First-principles data

r²SCAN+rVV10 predicts that the InSnBr<sub>3</sub>(01-12) surface in R3c, No. 161 (remark: perhaps lowered by a distortion) has a surface energy σ of 0.21 J/m^2.